Cu3InSe4 [I-42m, No. 121] by GGA-PBEsol → density of states within about 0.2 eV of the Fermi level 0.615 states/eV per atom, shear modulus (Hill average) 16.17 GPa, Young's modulus (Hill average) 45.14 GPa, elastic constant C11 84.45 GPa, elastic constant C12 67.64 GPa, elastic constant C13 65.46 GPa
CuC2NH2Br [P-1], sheet, 2 layers by HISS → ionization potential 5.77 eV